formula & symmetry & theory & remark & result \\
\hline
SrMg2F6 & P-31m & r2SCAN & - & conduction-band effective mass parallel to the ab plane 0.55 m_e; electron effective mass m$_e$* along the c direction 0.56 m_e \\
orthorhombic Pt$_5$SrGe$_2$ & Immm & r2SCAN & metallic, and in good metals electrons carry most of the heat & K/G 2.53; longitudinal sound velocity 4.14 km/s; transverse speed of sound 2.11 km/s; average acoustic velocity 2.36 km/s; characteristic Debye temperature Θ 270 K; glass limit of κ$_{lat}$ 0.68 W/mK \\
CsGd(SO4)2 & P-3 & r2SCAN & - & Gd atomic magnetic moment μ(Gd) 6.86 μ_B \\
Pb2CdRuO6 & P21/c & r2SCAN & - & net spin moment 0.20 μB/atom \\
C18H20Au2N8 & P-1 & r²SCAN+rVV10 & - & first-order pressure coefficient of the electronic gap -166 meV/GPa; computed band gap volume deformation potential 2.37 eV; computed rate of change of the minimum vertical gap with the natural logarithm of volume 2.37 eV; B 14.2 GPa \\
orthorhombic ZnPt$_3$Ba$_4$ & Pmm2 & r2SCAN & - & C11 59.8 GPa; C12 28.0 GPa; C13 28.1 GPa; C22 57.1 GPa; C23 25.6 GPa; C33 44.9 GPa \\
triclinic C$_6$H$_{18}$N$_8$O$_6$S$_2$ & P-1 & r²SCAN+rVV10 & - & effective mass of electrons (16° from the normal to the a–c plane) 1.5 m_e; m$_e$* (14° from [001]) 2.4 m_e; effective mass of electrons at an angle of 9° to the crystallographic a axis 4.9 m_e \\
LiSc(CO3)2 & R-3 & r2SCAN & - & energy above the convex hull 0.0 meV/atom; crystal binding energy relative to isolated atoms 6.04 eV atom⁻¹; density 2.91 g/cm3 \\
Ca6Au5Bi & Cmmm & r2SCAN & - & Fermi-level DOS projected onto Ca 3d orbitals (per eV per Ca atom) 0.46; Fermi-level DOS projected onto Au 5d orbitals (per eV per Au atom) 0.037; Fermi-level DOS projected onto Bi 6s orbitals (per eV per Bi atom) 0.023; Fermi-level DOS projected onto Bi 6p orbitals (per eV per Bi atom) 0.19 \\
monoclinic Mn$_2$WV$_6$ & C2/m & r2SCAN & - & V/N 12.8 A^3/atom \\
triclinic C$_4$H$_8$BF$_4$N$_5$ & P-1 & r²SCAN+rVV10 & - & mean atoms-in-molecules (AIM) charge on C 1.17 e; mean atoms-in-molecules (AIM) charge on H 0.35 e; mean atoms-in-molecules (AIM) charge on B 2.52 e; mean atoms-in-molecules (AIM) charge on N -1.32 e; mean atoms-in-molecules (AIM) charge on F -0.86 e \\
monoclinic SnCr$_2$K$_2$O$_6$ & C2/m & r²SCAN+U & - & separation of the two highest valence bands in the VBM spin channel 0.00 eV \\
orthorhombic NiHf$_2$Si$_3$ & Fmmm & r2SCAN & - & formation enthalpy -0.68 eV atom⁻¹ \\
Sr4Pd2Au & Cm & r2SCAN & - & C11 52.3 GPa; C12 26.9 GPa; C13 18.4 GPa; C22 52.1 GPa; C23 25.4 GPa; C33 53.2 GPa \\
hexagonal Pt$_3$Na$_4$ & P6/mmm & r2SCAN & - & DOS at the Fermi level (SOC included) 0.34 per eV per atom; atomization energy per atom with SOC 3.06 eV atom⁻¹ \\
Na$_{3}$PuI$_{6}$ (sodium plutonium iodide) & C2 & r²SCAN+rVV10 & - & energy above the convex hull 9 meV/atom; crystal binding energy relative to isolated atoms 3.02 eV atom⁻¹; density 4.68 g/cm3; E$_{form}$ (SOC) -1.413 eV atom⁻¹ \\